Simulation summary

compound & space group & functional & L* & CIE 1976 a* coordinate & CIELAB b* (+ yellow, − blue) & C* value in CIELAB color space \\
\hline
Mg4PdZn & I422 & r²SCAN & 93 & -1 & 4 & 4 \\
Y2Au4GaAl3 & No. 115 & r²SCAN & 75 & 5 & 2 & 5 \\
Ti2PtIn & No. 123 & r²SCAN & 75 & 1 & 2 & 2 \\
PtAuZn4 & No. 12 & r²SCAN & 90 & -1 & 4 & 4 \\
PdAu2Al6 & No. 71 & r²SCAN & 84 & 14 & 50 & 52 \\
ZrPdSi & Pnma & r²SCAN & 76 & 3 & 2 & 3 \\
Sc5TeSe4 & No. 71 & r²SCAN & 65 & 19 & 47 & 51 \\
SrCaB12 & No. 123 & r²SCAN & 62 & -2 & -5 & 6 \\
Pd5PtAl6 & Immm & r²SCAN & 73 & 35 & 21 & 40 \\
Ti4RhIr & No. 123 & r²SCAN & 82 & -3 & 5 & 6 \\
La2Cu4InGe3 & No. 115 & r²SCAN & 76 & -1 & 3 & 3 \\
Ti2CoGe2 & No. 12 & r²SCAN & 77 & 0.00 & 3 & 3 \\